We ran HSE06-D3(BJ) on r2SCAN+rVV10 geometries on a SnSSe (Se-Sn-S from the bottom) on PtSe2 bilayer midway between AbC AbC and AbC BcA stacking (atomic planes listed from the bottom, A/B/C for anions, layers strained to share one in-plane unit cell) (remark: not checked against measurements) and found that its electrostatic potential difference (vacuum above minus vacuum below) is -238.9 mV. We ran HSE06-D3(BJ) on r2SCAN+rVV10 geometries on a bilayer of GaSe-type Ga2SSe (Se-Ga-Ga-S from the bottom) on HfS2 in AbC BccB stacking (sites lettered from the bottom, anions in capitals, strained to a common lattice) (remark: not checked against measurements) and found that its electrostatic potential difference (vacuum above minus vacuum below) is -211.1 mV. When a bilayer of SnSSe (S-Sn-Se from the bottom) on ZrS2 in AbC AcB stacking (atomic planes listed from the bottom, A/B/C for anions, layers strained to share one in-plane unit cell) is calculated with optB86b-vdW (remark: not checked against measurements), the electrostatic potential difference (vacuum above minus vacuum below) is 353.6 mV, the rigid-layer shear (C) mode frequency is 18.3 1/cm and the rigid-layer breathing mode frequency is 35.4 1/cm. When a bilayer of α-In2Se3-type In2Te3 (fourfold side down) in AbBcA BcCaB stacking (site order: bottom to top, uppercase = anion) is calculated with optB86b-vdW (remark: not checked against measurements; rough, as the gap is nearly or fully closed; a layer's own planes slip at some shifts, so it may keep its form only by symmetry), the electrostatic potential difference (vacuum above minus vacuum below) is -1417.7 mV, the rigid-layer shear (C) mode frequency is 13.5 1/cm and the rigid-layer breathing mode frequency is 17.9 1/cm. We ran HSE06-D3(BJ) on r2SCAN+rVV10 geometries on an antiparallel bilayer of H-WTe2 on GaS in AbbA AcA stacking (atomic planes listed from the bottom, A/B/C for anions, layers strained to share one in-plane unit cell) (remark: not checked against measurements) and found that its electrostatic potential difference (vacuum above minus vacuum below) is -22.8 mV.